GeSnI4, sheet, -0.75% biaxial strain in its plane
functional: GGA-PBE
mean nearest-neighbour distance: 3.073 Å
distance between the outermost atomic planes: 3.690 Å
shortest center-to-vertex distance in the Ge coordination polyhedron: 3.047 Å
longest Ge bond length in the first coordination shell: 3.052 Å

orthorhombic CsB$_{2}$C$_{6}$ (Amm2), +1.6% strain applied along the [010] axis
functional: PET-OMat-S (machine-learned potential)
volume per atom: 16.0 A^3/atom